Computed values

Q: What does rev-vdW-DF2 give for AlHCp adsorbed on Al-terminated γ-TiAl(110) (remark: this method missed its lab check)?
A: The formation energy referenced to solid Al and gas-phase CH₄ and H₂ is 4.58 eV.

Task: estimate the transition-state theory on HSE06-D3(BJ)//r2SCAN+rVV10 result for the reaction In-O-H* + HfCl4 → In-O-HfCl3* + HCl (next cycle's ligand exchange; following O-H* + InMe3 → O-InMe2* + CH4 and then O-InMe2* + H2O → O-InMe(OH)* + CH4 and then O-InMe(OH)* + H2O → O-In(OH)2* + CH4; the grafted In is bonded to one O and one OH of the surface) on α-cristobalite SiO2(101) with 4.9 single silanols per nm² (1.63 nm² cell) (remark: r2SCAN+rVV10 missed its lab check on barriers; the products lie above the transition state).
Answer: log₁₀ of the first-order rate constant for reaction from the adsorbed state, in s⁻¹, at 100 °C -2.4, log₁₀ of the first-order rate constant for reaction from the adsorbed state, in s⁻¹, at 200 °C 1.0, log₁₀ of the first-order rate constant for reaction from the adsorbed state, in s⁻¹, at 300 °C 3.2 and log₁₀ of the first-order rate constant for reaction from the adsorbed state, in s⁻¹, at 400 °C 4.8

Q: What does HSE06+rVV10 on r2SCAN+rVV10 geometries give for Cr (single atom) / free-standing 1L h-BN with divacancy (remark: not checked against measurements; leaving the opening costs more)?
A: The energy barrier for passing through the monolayer from the landing site is 0.19 eV.

Task: estimate the RPBE//rev-vdW-DF2 result for the reaction Ti(N(CH3)2)2(C2H4)Cl* → Ti(N(CH3)2)2Cl* + C2H4* on Al-terminated Al3Ti(110) (remark: this method puts whole depositions too far uphill).
Answer: energy change of the surface reaction, each species adsorbed on its own -0.33 eV

Q: What does RPBE + transition-state theory with a kT/h prefactor give for a Si•(Si₂Ge) dangling bond near the HfO₂/SiO₂/Si₀.₇₅Ge₀.₂₅(001) interface with the Si₀.₇₅Ge₀.₂₅ held to the Si in-plane lattice (0.4 Å into the Si0.75Ge0.25 from interface 1, the upper (001) face of Si0.75Ge0.25 against SiO2, total charge 0, reaction: Si• + H2 → Si-H + H) (remark: one path at one site in one model; the released atom ends up bonded, not free; a higher saddle may be missing; the same calculation in HSE06 missed its lab check)?
A: The decadic logarithm of the forward rate constant in 1/s, corrected for zero-point energy, at 125 °C is -2.9 and the decadic logarithm of the forward rate constant in 1/s, corrected for zero-point energy, at 400 °C is 3.8.

Task: estimate the r2SCAN meta-GGA result for an In atom (bonded to 5 O; to 6 O without the defect; 2.73 Å from the defect) at an O vacancy (charge +2; the missing O was bonded to 3 In and 2 Zn; nearest metals In at 2.0 Å, In at 2.4 Å, Zn at 2.5 Å, Zn at 2.7 Å and In at 2.7 Å) in a-In-Zn-O (cation ratio In:Zn = 1:1) (remark: such values missed their lab check, which had only other elements; a learned potential made the glass).
Answer: ¹¹⁵In quadrupolar coupling constant C_Q -212 MHz and electric field gradient asymmetry parameter 0.75

Q: What does r2SCAN meta-GGA give for substitutional Si on Rh sites at the RhAl(110)/O-terminated α-quartz SiO₂(0001) coincidence interface (one solute atom per 1.25 nm², with SiO₂ strained 0.9% and -1.1% to fit a 10:6 surface-cell match at 0° rotation) (remark: not checked against measurements; an idealized interface, with no sites tried inside the SiO2; the partner has distorted)?
A: The min E_seg vs. substitutional solute in bulk RhAl (E_seg < 0: segregation favored) is -6.48 eV.

Task: estimate the LAK on r2SCAN geometries result for an O atom (bonded to 2 Ga and 1 Zn at 1.83 to 2.15 Å) in non-crystalline InGaZnO₄ (undefected host, quenched structure no. 2) (remark: such values missed their lab check; a learned potential made the glass; the sign means little, as η is near 1).
Answer: electric quadrupole coupling constant C_Q of the O-17 nucleus 3.94 MHz

Q: What does RPBE//rev-vdW-DF2 give for HF adsorbed on Ni/Si-terminated NiSi(010) (axes b < a < c) (remark: the same calculation in rev-vdW-DF2 missed its lab check)?
A: The adsorption energy ΔE_ads (exothermic negative) is 0.00 eV.

Task: estimate the r2SCAN+rVV10 result for F-containing a-Al₂O₃ with 1.8 HF/nm² adsorbed (rearranged structure) (1.11 nm² slab cell) (remark: a rebuilt layer, which a real surface needn't reach; from a provisional projection; one patch of a glass that a learned potential made).
Answer: mean H-O ICOHP for added H bonded to 1 O -9.23 eV and mean ICOBI per H–O bond, added H with 1 O neighbours 0.74

Task: estimate the r2SCAN on r2SCAN+rVV10 geometries result for intact adsorbed acetylacetone (enol) on bare, distorted (100) surface of cubic TaN (θ = 0.65 nm⁻²) (remark: the thin slab distorts; the surface is metastable, as it has a lower form; at best metastable, as a reacted form is lower).
Answer: work function after adsorption 3.20 eV

Task: estimate the ωB97M-V/SMD//B3LYP-D4 result for H₃PO₄ attack on a GaCl₂(H₂O)-AsH₂ cluster representing GaAs with Ga–As bond rupture in aqueous medium (with 3 extra explicit water molecules and 1 M etchant, route where the new group first attaches to the metal) (remark: this method missed its lab check; includes the metal's uptake of water; the metal may hold too few waters).
Answer: E_elec(PC) rel. to isolated reactants -60.2 kJ/mol

Task: estimate the r2SCAN+rVV10//rev-vdW-DF2 result for the reaction MoNF3* + H* → MoNF2* + HF* on Mo/N-terminated β-Mo2N(001) (remark: the same calculation in rev-vdW-DF2 missed its lab check).
Answer: activation energy relative to the separately adsorbed reactants 2.52 eV

Task: estimate the ωB97M-V//ωB97X-D3(BJ) result for the gas-phase dissociative ionization e⁻ + CuBr2 → CuBr + Br⁺ + 2 e⁻ (remark: not checked against measurements; the double hybrid and the other functionals disagree).
Answer: thermodynamic threshold energy at 0 K 13.68 eV

Q: What does transition-state theory on optB88-vdW//r2SCAN+rVV10 (no better than guessing on published processes) give for the initial uptake of MoCl5 after the inhibitor (dimethylamino)trimethylsilane (100 Pa; a layer with a one-molecule gap in each cell wherever it stays) on bare Mo(110) versus amorphous TiO2 with 4.1 OH per nm² (precursor at 10 Pa) (remark: r2SCAN+rVV10 missed its lab check on sticking probabilities; first steps on ideal surfaces, not a film's selectivity; one patch of a glass that a learned potential made; this approach missed its lab check on selectivity; uptake on Mo(110) may be too high; uptake on TiO2 is rough)?
A: The log10 of the relative uptake rate on Mo(110) versus TiO₂ at 250 °C is 0.0, the log10 of the relative uptake rate on Mo(110) versus TiO₂ at 400 °C is 0.3 and the log10 of the relative uptake rate on Mo(110) versus TiO₂ at 550 °C is 1.0.

Task: estimate the one-shot HSE06 on r2SCAN+rVV10 orbitals and geometries result for a slab model of the orthorhombic Pca21 Hf₀.₅Zr₀.₅O₂ (010) surface (free-standing, 6 cation layers) (P ∥ c, alternating Hf/Zr planes, 2 H₂O(ads)/27 Å² on each face) (remark: not checked against measurements; sensitive to the arrangement of H; the k-mesh can miss a band edge).
Answer: average bulk-based EA of the two surfaces 1.96 eV

Q: What does ωB97M-V/SMD//B3LYP-D4 give for the wet-etch step in which HF and H₃O⁺ in water jointly break the Si-O bond of the SiO₂ cluster model SiF₃-OSi(OH)₂F (extra explicit H2O: 3, etchant: 1 mol/L, preassociated, mechanism: associative) (remark: this method missed its lab check)?
A: The Eel(reactant complex) − Eel(separated reactants) is -51.0 kJ/mol, the electronic energy of TS1 (Si–F bond formation and H transfer) relative to the separated reactants is -43.1 kJ/mol, the electronic energy of INT1 (adduct) relative to the isolated reactants is -69.0 kJ/mol, the electronic energy of transition state 2, where the silicon–oxygen bond forms, relative to infinitely separated reactants is -46.6 kJ/mol, the electronic energy ΔE of intermediate 2 (adduct) referenced to the free reactants is -57.3 kJ/mol and the electronic energy of the hydrogen-transfer transition state (TS3) referenced to the infinitely separated reactants is -51.0 kJ/mol.

Task: estimate the transition-state theory on optB88-vdW//r2SCAN+rVV10 (no better than guessing on published processes) result for the initial uptake of SiH4 with no inhibitor on clean Ge(100)-p(2×2) with buckled dimers vs. amorphous SiO₂ with 4.1 OH/nm² (precursor pressure at the surface 10 Pa) (remark: r2SCAN+rVV10 missed its lab check on sticking probabilities; first steps on ideal surfaces, not a film's selectivity; one patch of a glass that a learned potential made; the limits are for a further step that takes 1 s or no time; the slab has a lower form; this approach missed its lab check on selectivity).
Answer: lower limit of log₁₀[r_uptake(bare Ge)/r_uptake(SiO₂)] at 400 °C 4.8, lower limit of log₁₀[r_uptake(bare Ge)/r_uptake(SiO₂)] at 500 °C 2.8, lower limit of log₁₀[r_uptake(bare Ge)/r_uptake(SiO₂)] at 600 °C 1.2, upper bound on log10 of the ratio of the uptake rate on bare Ge to that on SiO₂ at 400 °C 5.8, upper bound on log10 of the ratio of the uptake rate on bare Ge to that on SiO₂ at 500 °C 5.2 and upper bound on log10 of the ratio of the uptake rate on bare Ge to that on SiO₂ at 600 °C 4.8

Task: estimate the HSE06 hybrid DFT result for Y,Ti-codoped m-Hf₀.₅Zr₀.₅O₂ (P21/c), 12.5% Y and 6.25% Ti per cation site, compensating V_O on 3.12% of O sites (fully relaxed, single Hf₁₃Zr₁₃Y₄Ti₂O₆₂ SQS) (remark: not checked against measurements).
Answer: theoretical electronic band gap (counting any defect levels) 4.64 eV

Task: estimate the r2SCAN-D4//PBE0-D3(BJ) result for the gas-phase reaction SbH2(NHMe) → SbH2 + NHMe (remark: not checked against measurements).
Answer: DH_298 (bond dissociation enthalpy) 207.7 kJ/mol

Task: estimate the r2SCAN+rVV10 result for the reaction NH2* + H2S → SH* + NH3 (surface group's replacement) on AlN(10-10), with one NH2 on each top Al and one H on each top N (0.93 nm² cell) (remark: not checked against measurements).
Answer: activation barrier (from an intermediate) 1.12 eV, TS energy relative to isolated reactants 0.62 eV, activation barrier for the reverse reaction, starting from the adsorbed products 1.21 eV and overall barrier Eb (biggest climb from any state to a downstream state, up to and including desorption) 1.12 eV

Q: What does LC-ωPBE-D3(BJ)/SMD//B3LYP-D4 give for Ge–O bond cleavage in Ge(OH)₃-OSiH₃ (a cluster model of SiGe oxide) by aqueous HF₂⁻ (microsolvated by 3 extra waters, 1 mol/L etchant, associative route) (remark: this method missed its lab check)?
A: The Gibbs free energy of activation ΔG‡ at 25 °C for the greatest climb from the reactants or any previously reached minimum is 42.8 kJ/mol and the log10(k_Eyring/s⁻¹) per bond at 25 °C with 1 mol/L etchant is 5.3.

Q: What does PBEsol on HSE06 geometries give for an oxygen antisite on the nitrogen site (O(N)) in sinoite (disilicon dinitride oxide) (charge -2, spin 1/2, about C1 symmetry, nucleus: Si with 2 O at 1.66 to 1.78 Å and 2 N at 1.80 to 1.82 Å, with the most spin) (remark: this charge is never the stable one)?
A: The net unpaired spin inside the atomic Voronoi polyhedron is 0.257 electrons.

Q: What does HSE06 hybrid DFT give for a substitutional cadmium dopant (Cd(Ge)) in diamond-cubic germanium (Fd-3m) (remark: an unsure finite-size correction; spin-orbit coupling matters here, and is left out; may be too deep; a charge may not be stable; this method missed its lab check)?
A: The (0/-1) thermodynamic transition level above the valence band edge is 0.24 eV, the (0/-1) thermodynamic transition level below the conduction band edge is 0.52 eV, the (-1/-2) thermodynamic transition level above the valence band edge is 0.47 eV and the (-1/-2) thermodynamic transition level below the conduction band edge is 0.29 eV.
When Ge (Fd-3m) is measured, the defect level above the valence band is 0.05 eV (for Cd, acceptor, first of two levels), the defect level above the valence band is 0.06 eV (for Cd, acceptor, first ionization level (E1)), the defect level above the valence band is 0.16 eV (for Cd, double acceptor, second level) and the defect level above the valence band is 0.06 eV (for Cd, double acceptor, first ionization level).

Task: estimate the r2SCAN+rVV10//rev-vdW-DF2 result for the reaction CHCHCHCO* → CCHCHCO* + H* on Ru(0001) (remark: not checked against measurements).
Answer: energy change of the surface reaction, each species adsorbed on its own -0.41 eV

Task: estimate the transition-state theory with Eckart tunneling on PW6B95-D3(BJ)//ωB97X-D3(BJ) result for the gas-phase silylation Rh(C2H4)2(acac) + Si2H6 → Rh(C2H4)2(SiH3) + SiH3OC(CH3)(CHC(CH3)(O)) (acac: acetylacetonate) (remark: not checked against measurements; a far lower saddle may exist; the pair may be trapped as a complex).
Answer: log10 of the bimolecular rate constant in cm³/(molecule·s) at 100 °C (high-pressure limit) -21.7, log10 of the bimolecular rate constant in cm³/(molecule·s) at 200 °C (high-pressure limit) -20.2, log10 of the bimolecular rate constant in cm³/(molecule·s) at 300 °C (high-pressure limit) -19.3 and log10 of the bimolecular rate constant in cm³/(molecule·s) at 400 °C (high-pressure limit) -18.6

Q: What does a collision-limit estimate on ωB97M-V//PBE0-D3(BJ) with Lindemann falloff give for the gas-phase reaction PtF3 → PtF2 + F (remark: not checked against measurements; spin-orbit coupling is treated only roughly)?
A: The log₁₀ kub (s⁻¹), upper bound at T = 300 °C and p(N₂) = 100 Pa is -7.9.

Task: estimate the transition-state theory on r2SCAN+rVV10 (no better than guessing on published processes) result for the initial uptake of isopropoxodimethylaluminium after the inhibitor aniline (100 Pa; a full layer wherever it stays) on bare W(110) versus amorphous SiO2 with 4.1 OH per nm² (precursor at 10 Pa) (remark: this method missed its lab check on sticking probabilities; first steps on ideal surfaces, not a film's selectivity; one patch of a glass that a learned potential made; the reference surface relaxed to a lower form; the slab has a lower form; this approach missed its lab check on selectivity; uptake on SiO2 may be too high; uptake on W(110) is rough).
Answer: log10 of the relative uptake rate on W(110) versus SiO₂ at 150 °C 0.0

Q: What does DD-PBE0 give for interstitial O in amorphous In-Ga oxide (In:Ga = 3:1) (at a site where it rests at charge 0 as a peroxide ion, with O bonded to In at 2.20 Å, In at 2.24 Å, and O bonded to Ga at 1.89 Å, In at 2.14 Å) (remark: a learned potential made the glass; not checked against measurements, and a related check on crystals missed; a single hole may be bound too weakly; one site in one model)?
A: The defect correlation energy U_eff is -0.51 eV.

Task: estimate the binary-encounter-Bethe (BEB) theory on Hartree-Fock orbitals with an ωB97M-V threshold result for gaseous Hf(NH2)3(NMe2) (name: triamido(dimethylamido)hafnium) (remark: not checked against measurements; Hartree-Fock's electronic state may differ from DFT's).
Answer: σ_ion (total, electron impact, 70 eV) 19.9 Å², σ_ion (total, electron impact, 100 eV) 19.5 Å², σ_ion (total, electron impact, 200 eV) 15.6 Å², σ_ion (total, electron impact, 500 eV) 9.26 Å² and σ_ion (total, electron impact, 1000 eV) 5.63 Å²

Task: estimate the rev-vdW-DF2 result for SiI₂N(CH₃)₂ on tetragonal MoSi₂(112) with Si termination.
Answer: net charge of the adsorbed species by Bader analysis -0.48 e, work function shift on adsorption at 1 adsorbate per 1.24 nm² -0.53 eV and highest harmonic vibrational frequency of the adsorbate 3048 cm^-1

Task: estimate the r2SCAN meta-GGA result for an O vacancy with added Cl near the interface of amorphous Al2O3 on amorphous InGaZnO4 (6.4 Å into the amorphous InGaZnO4 from interface 1) (remark: one site in one model; the defect moves or rebonds away from this site; a lower structure may be missing; includes a wider rearrangement of the stack; not checked against measurements).
Answer: passivation energy with respect to molecular Cl₂ for EF at midgap of amorphous InGaZnO₄ (exothermic < 0) 0.21 eV and passivation reaction energy with HCl as source and 1/2 H₂ as by-product, EF at mid-gap of amorphous InGaZnO₄ (negative if exothermic) 1.18 eV